DFT results

short-circuited TiC(111)/Hf$_{0.5}$Zr$_{0.5}$O$_{2}$(001)/TiC(111) capacitor with a polar Pca2_1 film and Ti-terminated electrodes, t$_{FE}$ = 8 cation layers, ordered cations, B1-TiC strained to the FE lattice, abrupt monodomain model, P vs. cubic fluorite
functional: r²SCAN+rVV10
remark: this method missed its lab check; includes any change in the interface's bonding
change in electron barrier height on polarisation reversal (pointing away from the electrode minus towards it): 0.48 eV
effective electrode screening length (λ$_{eff}$): 0.043 angstrom